DFT results

cubic UMn (I2_13, No. 199) was studied in r2SCAN, Reuss's bound at 300 K, where its Reuss bulk modulus at 300 K by r2SCAN equals 65.1 GPa.

Y2Pd3Sn5 (Cmc21) was studied in r2SCAN, where its shear modulus equals 32 GPa and its Young's modulus equals 86 GPa.